According to DFT-PBEsol, monoclinic Ca3Zn2Si4(0 1 0) (#12) (4.1 Å film) has a WF of 3.75 eV.
According to HSE12, a (001)-oriented film of CaPd2Sn (about 11 Å thick (on the ordered crystal's own axes), with Cd for the outermost Ca) has a WF of 4.31 eV.
According to DFT (LDA), tetragonal Hf2TaNi(1 1 0) (#123) (13.2 Å film) has a WF of 3.70 eV.
At the WC level, a (11-20)-oriented film of aluminum diboride (AlB2) (about 8 Å thick, with Cd for the outermost Al) shows a WF of 4.37 eV.
At the DFT (r2SCAN) level, orthorhombic FeZn2(0 0 1) (#63) (6.3 Å film) shows a WF of 4.62 eV.
According to DFT (r2SCAN), the (110) surface of HfTiCu (P4/nmm) (4.3 Å film) has a WF of 4.05 eV.
According to DFT-PBEsol, tetragonal SrLa4Se5(1 1 0) (#139) (6.0 Å film) has a WF of 2.61 eV.
At the MS1 level, cubic Ir3Rh(1 1 1) (#221) (4.4 Å film) shows a WF of 5.39 eV.
At the MS-B86bl level, tetragonal SrCuGa2Al(1 0 0) (#119) (8.4 Å film) shows a WF of 3.55 eV.
According to HISS, tetragonal Pt4Pd4Bi(1 0 0) (#139) (8.5 Å film) has a WF of 4.90 eV.
At the DFT-PBEsol level, rhombohedral SrMgPd4Sn2(11-20) (#166) (6.8 Å film) shows a WF of 4.01 eV.
According to DFT (LDA), tetragonal Ti3Ru2Pt(1 0 1) (#123) (11.7 Å film) has a WF of 3.43 eV.